First-principles data

Within DFT-PBEsol, Pca2₁ Hf0.5Zr0.5O2 with Al on 9.38% and V on 9.38% of the cation sites (stress-free, one quasi-random Hf13Zr13Al3V3O64 cell, single domain, axis 1 the long one and 3 along the polarization as counted from fluorite) (remark: not checked against measurements) is found to have an elastic constant C44 of 65 GPa, an elastic constant C55 of 49 GPa and an elastic constant C66 of 69 GPa.

Within r²SCAN+rVV10, tin-doped ZrO2 in the polar Pca2_1 phase, Sn on 6.25% of cation sites ((111) film at +2% biaxial strain, one quasi-random Zr30Sn2O64 cell, single domain, axis 1 the long one and 3 along the polarization as counted from fluorite) (remark: not checked against measurements) is found to have an elastic constant C44 of 81 GPa, an elastic constant C55 of 58 GPa and an elastic constant C66 of 101 GPa.

Pca2₁ HfO2 with Sc on 6.25% and Mo on 3.12% of the cation sites (stress-free, one quasi-random Hf29Sc2MoO64 cell, single domain, axis 1 the long one and 3 along the polarization as counted from fluorite) was studied in r²SCAN+rVV10 (remark: not checked against measurements), where its elastic constant C44 equals 95 GPa, its elastic constant C55 equals 94 GPa and its elastic constant C66 equals 135 GPa.

Within DFT (LDA), polar orthorhombic (Pca21) Hf0.5Zr0.5O2 with Ag on 6.25% of the cation sites and compensating vacancies on 4.69% of the O sites (stress-free, one quasi-random Hf15Zr15Ag2O61 cell, single domain, axis 1 the long one and 3 along the polarization as counted from fluorite) (remark: not checked against measurements) is found to have an elastic constant C44 of 59 GPa, an elastic constant C55 of 69 GPa and an elastic constant C66 of 91 GPa.

Pca21-phase HfO2 doped with 3.12% Al and 3.12% Sc (cation-site basis) and containing 1.56% compensating O vacancies (O-site basis) (stress-free, one quasi-random Hf30AlScO63 cell, single domain, axis 1 the long one and 3 along the polarization as counted from fluorite) was studied in DFT-PBEsol (remark: not checked against measurements), where its elastic constant C44 equals 86 GPa, its elastic constant C55 equals 79 GPa and its elastic constant C66 equals 123 GPa.

Within DFT (LDA), polar orthorhombic (Pca21) Hf0.25Zr0.75O2 with La on 6.25% of the cation sites and compensating vacancies on 1.56% of the O sites (stress-free, one quasi-random Zr23Hf7La2O63 cell, single domain, axis 1 the long one and 3 along the polarization as counted from fluorite) (remark: not checked against measurements) is found to have an elastic constant C44 of 84 GPa, an elastic constant C55 of 83 GPa and an elastic constant C66 of 114 GPa.

Within DFT-HSE06, Pca2₁ Hf0.5Zr0.5O2 with Y on 6.25% and W on 3.12% of the cation sites (stress-free, one quasi-random Zr15Hf14Y2WO64 cell, single domain, axis 1 the long one and 3 along the polarization as counted from fluorite) (remark: not checked against measurements) is found to have an elastic constant C44 of 90 GPa, an elastic constant C55 of 80 GPa and an elastic constant C66 of 120 GPa.

Within r²SCAN+rVV10, polar orthorhombic (Pca21) HfO2 with Tb on 18.8% of the cation sites and compensating vacancies on 4.69% of the O sites (stress-free, one quasi-random Hf26Tb6O61 cell, single domain, axis 1 the long one and 3 along the polarization as counted from fluorite) (remark: not checked against measurements; the polar phase is strongly distorted) is found to have an elastic constant C44 of 77 GPa, an elastic constant C55 of 65 GPa and an elastic constant C66 of 82 GPa.

Sc- and H-doped o-Hf0.5Zr0.5O2 (Pca2₁), Sc on 6.25% of cation sites and H on 3.12% of anion sites (stress-free, one quasi-random Hf15Zr15Sc2O62H2 cell, single domain, axis 1 the long one and 3 along the polarization as counted from fluorite) was studied in r²SCAN+rVV10 (remark: not checked against measurements), where its elastic constant C44 equals 88 GPa, its elastic constant C55 equals 91 GPa and its elastic constant C66 equals 127 GPa.

Pca2₁ HfO2 with La on 3.12% and V on 3.12% of the cation sites (stress-free, one quasi-random Hf30LaVO64 cell, single domain, axis 1 the long one and 3 along the polarization as counted from fluorite) was studied in DFT-HSE06 (remark: not checked against measurements), where its elastic constant C44 equals 87 GPa, its elastic constant C55 equals 62 GPa and its elastic constant C66 equals 111 GPa.

Within DFT-PBEsol, Pca2₁ Hf0.5Zr0.5O2 with La on 12.5% and Mo on 6.25% of the cation sites (stress-free, one quasi-random Hf13Zr13La4Mo2O64 cell, single domain, axis 1 the long one and 3 along the polarization as counted from fluorite) (remark: not checked against measurements) is found to have an elastic constant C44 of 67 GPa, an elastic constant C55 of 53 GPa and an elastic constant C66 of 89 GPa.

Within r²SCAN+rVV10, Y- and F-doped o-HfO2 (Pca2₁), Y on 3.12% of cation sites and F on 1.56% of anion sites (stress-free, one quasi-random Hf31YO63F cell, single domain, axis 1 the long one and 3 along the polarization as counted from fluorite) (remark: not checked against measurements) is found to have an elastic constant C44 of 97 GPa, an elastic constant C55 of 97 GPa and an elastic constant C66 of 138 GPa.

polar orthorhombic (Pca21) Hf0.25Zr0.75O2 with Ga on 12.5% of the cation sites and compensating vacancies on 3.12% of the O sites (stress-free, one quasi-random Zr21Hf7Ga4O62 cell, single domain, axis 1 the long one and 3 along the polarization as counted from fluorite) was studied in DFT-HSE06 (remark: not checked against measurements; the polar phase is strongly distorted), where its elastic constant C44 equals 67 GPa, its elastic constant C55 equals 45 GPa and its elastic constant C66 equals 74 GPa.

anion-doped polar o-Hf0.5Zr0.5O2 with 3.12% of the anion sites occupied by N and 1.56% of the O sites vacant as charge compensation ((001) film at -2% biaxial strain, one quasi-random Hf16Zr16O61N2 cell, single domain, axis 1 the long one and 3 along the polarization as counted from fluorite) was studied in DFT-r2SCAN (remark: not checked against measurements), where its elastic constant C44 equals 89 GPa, its elastic constant C55 equals 96 GPa and its elastic constant C66 equals 137 GPa.

Within DFT (LDA), polar orthorhombic (Pca21) ZrO2 with Ca on 6.25% of the cation sites and Ta on 12.5% of the cation sites (stress-free, one quasi-random Zr26Ta4Ca2O64 cell, single domain, axis 1 the long one and 3 along the polarization as counted from fluorite) (remark: not checked against measurements) is found to have an elastic constant C44 of 81 GPa, an elastic constant C55 of 85 GPa and an elastic constant C66 of 119 GPa.

Within DFT (LDA), polar orthorhombic (Pca21) ZrO2 with Tm on 6.25% of the cation sites and compensating vacancies on 1.56% of the O sites (stress-free, one quasi-random Zr30Tm2O63 cell, single domain, axis 1 the long one and 3 along the polarization as counted from fluorite) (remark: not checked against measurements) is found to have an elastic constant C44 of 80 GPa, an elastic constant C55 of 81 GPa and an elastic constant C66 of 115 GPa.

Within DFT-HSE06, Sr-doped polar orthorhombic (Pca2_1) ZrO2 with Sr on 3.12% of cation sites, compensating vacancies on 1.56% and uncompensated vacancies on 1.56% of the O sites (stress-free, one quasi-random Zr31SrO62 cell, single domain, axis 1 the long one and 3 along the polarization as counted from fluorite) (remark: not checked against measurements) is found to have an elastic constant C44 of 84 GPa, an elastic constant C55 of 74 GPa and an elastic constant C66 of 106 GPa.